Q: What does r²SCAN give for the hydrogen–magnesium complex (H_{i}–Mg_{B}) in h-BN (P63/mmc) (at the measured lattice, charge +1, C1 but nearly Cs symmetry, local vibrational mode: the only one, mainly a stretch of N-H)?
A: The v = 0 → 1 transition wavenumber in this mode's one-dimensional anharmonic potential is 3275 1/cm, the first overtone ν02 (anharmonic) is 6391 1/cm, the anharmonic v = 0 → 1 transition wavenumber on deuteration (H → D) is 2426 1/cm, the anharmonicity-corrected H/D isotopic wavenumber ratio is 1.350 and the relative frequency shift due to anharmonicity Δν_anh/ν_harm is -4.5 %.